InSc2N3 (Pmmn), (100)-oriented surface, 9.6 Å thick; DFT-HSE06 (remark: doubtful: it includes the strain energy of another functional's geometry); surface energy 2.47 J/m²
PtRu6 (C2/m), (100)-oriented surface, 4.4 Å thick; DFT-HSE06 (remark: doubtful: it includes the strain energy of another functional's geometry); surface energy 2.81 J/m²